{"formula": "VNi5Cu2", "sg": "I4/mmm", "xc": "MACE-MPA-0 (machine-learned potential)", "remark": "without LO-TO splitting", "highest-frequency Γ mode without LO–TO splitting [cm⁻¹]": 273}
{"formula": "caesium hexachlorotantalate (CsTaCl6)", "sg": "F-43m", "xc": "DFT-r2SCAN", "remark": "doubtful", "hole eff. mass (directional harmonic avg.) [m₀]": 2.425}